Compound, Space group, Case, Method, Remark, E_form [eV per atom], expt.
monoclinic HfSn2SSe5, "Cm, no. 8", "isolated sheet, 1-layer slab", SevenNet-l3i5+D3(BJ) (machine-learned potential), -, -0.6, -
monoclinic PbGa2GeTe2, "C2/m, no. 12", -, PET-MAD-S 1.6 (machine-learned potential), doubtful: it includes the strain energy of another functional's geometry, -0.2, -
famatinite-type Cu3SbSe4, -, -, MACE-MPA-0 (machine-learned potential), -, -0.2, "formation enthalpy = -178.6 kJ/mol (298 K, EMF)"
cubic La4AsN3, "Pm-3m, no. 221", -, PBE, -, -1.1, -
monoclinic Sn2Ge2S5Se3, "Cm, no. 8", -, SevenNet-l3i5 (machine-learned potential), -, -0.2, -
NbMoS4, C2/m, "sheet, 1 layer", LDA, -, -1.2, -
trigonal Li3Cl2Br, "P3m1, no. 156", -, PET-OMat-S (machine-learned potential), -, -1.9, -
orthorhombic InGaPAs, "Pmn21, no. 31", -, LDA, doubtful: it includes the strain energy of another functional's geometry, -0.3, -